DFT results

r2SCAN on r2SCAN+rVV10 geometries run on fluorinated (111) face of bixbyite-structured Y2O3 carrying 3.1 bridging fluorine atoms per square nanometer, O atom (in C5H7O2; bonded to C, and to Y of the surface) of reacted acetylacetone (enol) (split into C5H7O2 (on Y) and H (on O)), θ = 0.52 nm⁻² (remark: other products may be lower) finished: atoms-in-molecules (AIM) charge on O in the ground state = -1.27 e, QTAIM charge of O in the presence of the core hole, including the hole's charge = -0.75 e, gain in QTAIM electron population of the adsorbate due to the core hole (exaggerates the charge transfer) = 0.15
r2SCAN on r2SCAN+rVV10 geometries run on amorphous SiO2 bearing 4.1 OH groups per square nanometer, O atom (in a molecule with no bond to the surface; bonded to H and C; accepting 2 H bonds from O, donating an H bond to O) of intact adsorbed tBuOH, θ = 0.69 nm⁻² (remark: one small patch, and a learned potential made the glass; the surface is metastable, as it has a lower form) finished: atoms-in-molecules (AIM) charge on O in the ground state = -1.20 e, QTAIM charge of O in the presence of the core hole, including the hole's charge = -0.81 e, gain in QTAIM electron population of the adsorbate due to the core hole (exaggerates the charge transfer) = 0.12